Calculated properties

Compound & Symmetry & System & Theory & Result \\
\hline
ordered PbS$_{0.25}$Se$_{0.25}$Te$_{0.5}$ & Imma & shear strain of +1.5% between the [010] and [001] directions & HSE06 & calculated minimum vertical band gap 0.946 eV \\
Sn4SSe6Te & P3m1 & +4.5% uniaxial strain along [11-20] & rVV10 & near-Fermi-level density of states (DOS, window half-width ≈ 0.4 eV) 0.292 states/eV per atom; E(ε) − E(0) 9.881 meV per atom; uniaxial stress (tension positive) 2.403 GPa \\
Fe$_2$Co$_2$Pd$_3$ & R3m & - & HSEsol & near-Fermi-level density of states (DOS, window half-width ≈ 0.2 eV) 0.412 states/eV per atom; spin polarization ratio near the Fermi energy -45.42 %; largest single-site spin moment (m$_{max}$) 3.372 Bohr magnetons \\
RbMgBiCl$_6$ & P312 & - & r²SCAN & strong optical absorption onset E$_{onset}$ at 10 μm⁻¹ 4.530 eV; R at 589 nm 8.990 %; index of refraction n for 589 nm light 1.856; k at 589 nm 0.000; index of refraction n for 193 nm light 1.259; k at 193 nm 1.229 \\